Computed values

According to r²SCAN+rVV10 with HSE06 band edges, P_S in hexagonal gallium(II) sulfide [P-6m2, #187] (2i site, fractional coordinates 2/3, 1/3, 0.15, growth regime where this defect forms most readily) has a formation energy (EF = Eg/2) of 0.83 eV.